Computed values

OH-terminated amorphous HfO2 (6.7 OH nm⁻²), reaction Hf(NEtMe)4 → HfC12H32N4(H)* (in which the surface's O-H bond parts, with what it took from the surface in brackets; Hf(NEtMe)4 = tetrakis(ethylmethylamido)hafnium), 1.19 nm² cell, gas at 10 Pa / transition-state theory on rev-vdW-DF2//r2SCAN+rVV10 (remark: this method missed its lab check on sticking probabilities; crowded by its periodic images; includes a rearrangement of the surface; one patch of a glass that a learned potential made; with estimated vibrations) / lg(k/s⁻¹) for the reaction starting from the adsorbed state, 250 °C 7.4